Computed values

Formula	Symmetry	System	Functional	Remark	Result	experimental value
wadsleyite (Mg<sub>2</sub>SiO<sub>4</sub>)	-	substitutional molybdenum on the magnesium site (MoMg) (site 2 of 3), 1 in 16	DD-r2SCANH	doubtful	calculated maximum bandgap in the neighbourhood of the Fermi energy 3.970 eV	undoped Mg2SiO4 (forsterite, Pnma): band gap = 8.4 eV (single crystal)
Pt<sub>3</sub>Si(100)	Pnma	5.5 Å film	PET-OMat-S (machine-learned potential)	-	surface energy γ 1.51 J/m2	-
In<sub>3</sub>Te(110)	Pnma	8.8 Å film	r²SCAN	-	work function 3.84 eV	-
Ag<sub>2</sub>HgGeS<sub>3</sub>Te	Cm	-	PET-OMat-S+D3(BJ) (machine-learned potential)	-	atomic volume 24.4 Å3/atom	-
La<sub>4</sub>InTe<sub>3</sub>(100)	I4/mmm	16.0 Å film	BLYP	-	electronic density of states near the Fermi level (within about 0.2 eV) 0.491 states/eV per atom	-
Cd2HgSeTe2	Cmc21	(010) surface, 3.9 Å film	r²SCAN	-	CBM depth below vacuum 3.76 eV	-
La<sub>5</sub>Y<sub>3</sub>S<sub>8</sub>	R-3m	substitutional strontium on the lanthanum site (SrLa) (site 1 of 3), 1 in 10	r²SCAN	-	ΔE<sub>sub</sub> 0.20 eV	-
Nb<sub>2</sub>AlC MAX phase	P6<sub>3</sub>/mmc	substitutional tin on the aluminum site (SnAl), 5.56% Sn	HSE	-	electronic density of states near the Fermi level (within about 0.4 eV) 0.289 states/eV per atom	-
Nb<sub>6</sub>Al<sub>7</sub>	R-3m	-	r²SCAN	-	ρ 5.877 g/cm^3; average nearest-neighbor distance 2.627 Å; a 5.161 Å; c-axis length 27.43 Å; average distance d<sub>avg</sub> from Nb to the 8 nearest atoms 2.893 Å	-
ordered InP<sub>0.4</sub>Sb<sub>0.6</sub>(010)	Immm	8.7 Å film	HSE	doubtful: it includes the strain energy of another functional's geometry	surface energy γ 0.36 J/m2	-
GeSi4	I-4m2	As substituting for Si (site 4 of 5), 12.5% As	HSE	-	calculated maximum bandgap in the neighbourhood of the Fermi energy 0.815 eV; calculated E<sub>gap</sub> (HOMO-LUMO) 0.000 eV	Si0.8Ge0.2 (alloy, amorphous): optical gap = 1.62 eV (film, hydrogenated (a-Si1-xGex:H), glow discharge)
spinel Ni<sub>2</sub>GeO<sub>4</sub>	-	substitutional tantalum on the germanium site (TaGe), 1 in 4	PBEsol+DMFT	-	largest long-lived d-shell local moment in the paramagnetic state 1.874 μB; maximum short-time (τ = 0) d-shell moment 1.909 μB	-
ScZr<sub>4</sub>Co<sub>5</sub>	P4/mmm	-	GGA-PBEsol	-	c<sub>13</sub> 107.6 GPa; c<sub>33</sub> 185.8 GPa; c<sub>44</sub> 43.87 GPa; highest spin magnetic moment among all atomic sites 0.869 μB; polycrystalline Poisson's ratio ν (Hill average) 0.352; polycrystalline longitudinal sound velocity 5.068 km/s	-
Sc<sub>2</sub>SbBi	R-3m	neutral scandium vacancy (VSc), 28-atom cell	r²SCAN	-	average displacement of first-nearest-neighbor atoms away from the defect site -0.034 Å; maximum host-atom displacement 0.068 Å	-
BaIrRhB<sub>2</sub>	I-4m2	-	r2SCAN+SOC	-	electronic density of states near the Fermi level (within about 0.4 eV) 0.251 states/eV per atom	-
Hf<sub>2</sub>ZrInC	P4/mmm	neutral hafnium vacancy (VHf), 30-atom cell, from the pure elements	r²SCAN	-	E<sub>form</sub> 1.68 eV	-
Hf<sub>4</sub>Ti<sub>2</sub>Al<sub>3</sub>C<sub>3</sub>	C2/c	substitutional nitrogen on the carbon site (NC) (site 2 of 2), 1 in 6	HSE	doubtful	ΔE<sub>sub</sub> -1.63 eV	-
Cu3Sn	P63/mmc	Re substituting for Cu, 1 in 18	HSE	-	ΔE<sub>sub</sub> 2.06 eV	-
AsP<sub>5</sub>	-	neutral phosphorus antisite on the arsenic site (PAs) in a sheet, 30-atom cell	r²SCAN	doubtful	IP 5.35 eV	-
Cu2CrSe4	I-42m	sheet, 2 layers	r2SCAN+rVV10	-	average nearest-neighbor distance 2.289 Å; geometric thickness (center to center of the outermost atoms) 8.063 Å; mean interlayer spacing ⟨d⟩ 5.285 Å	-
TiVC	I-42d	(110) surface, 7.3 Å film	r²SCAN	-	average nearest-neighbor distance 2.034 Å; height difference between the highest and lowest nuclei in the film 6.518 Å; smallest interatomic separation 1.983 Å	-
Pt<sub>3</sub>TeS<sub>2</sub>Se<sub>3</sub>	Cm	atomically thin sheet, 3 layers	BEEF-vdW	doubtful	CBM depth below vacuum 4.57 eV	-
Ba<sub>5</sub>Au<sub>2</sub>Bi	Fmmm	substitutional rubidium on the barium site (RbBa) (14-fold site), 1 in 20	HSE	-	ΔE<sub>sub</sub> 0.48 eV	-
La<sub>4</sub>YGa<sub>5</sub>	P4/mmm	-	r2SCAN+SOC	-	calculated band gap E<sub>g</sub> 0.00 eV	-
MgHgPbSiP<sub>4</sub>	I-4	-	HLE17	-	directionally averaged hole effective mass (harmonic mean) 0.325 m_0	-
Nb<sub>2</sub>MoSe<sub>2</sub>Te<sub>4</sub>	P3m1	substitutional antimony on the tellurium site (SbTe) (site 3 of 4), 1 in 16	optB88-vdW	doubtful: it includes the strain energy of another functional's geometry	ΔE<sub>sub</sub> 1.03 eV	-
ordered Mg<sub>0.5</sub>Cd<sub>0.5</sub>Te	C2/m	-	MS-B86bl	-	calculated band gap E<sub>g</sub> 0.00 eV	-
Y<sub>6</sub>GeTe<sub>3</sub>Se<sub>2</sub>(010)	C2/m	12.4 Å film	WC	doubtful: it includes the strain energy of another functional's geometry	surface energy γ 0.92 J/m2	-
HfZrSn(10-10)	P-62m	13.3 Å film	r²SCAN	-	surface energy γ 1.91 J/m2	-
Ca<sub>3</sub>Pt<sub>8</sub>In	R3m	substitutional zinc on the indium site (ZnIn), 1 in 4	GGA-PBEsol	-	electronic density of states near the Fermi level (within about 0.4 eV) 0.473 states/eV per atom	-
HfPt3S8	C2/m	-	rVV10	doubtful: differences from other cells or methods may come from unequal k-meshes, smearings or other settings	directionally averaged hole effective mass (harmonic mean) 0.811 m_0	-
CaLa<sub>3</sub>Ti<sub>4</sub>O<sub>12</sub>	Pm	substitutional sulfur on the oxygen site (SO) (site 7 of 8), 1 in 24	AM05	doubtful: it includes the strain energy of another functional's geometry	ΔE<sub>sub</sub> 4.57 eV	-